Calculated properties

Within r2SCAN meta-GGA, Al<sub>2</sub>Pd<sub>8</sub>Sb (No. 44) is found to have a calculated band gap of 0.0 eV.
Within r2SCAN meta-GGA, Pd8InGe2 (Immm) is found to have a quadrupole coupling size (Ge) of 22.0 MHz and a highest NQR line (Ge) of 3.64 MHz.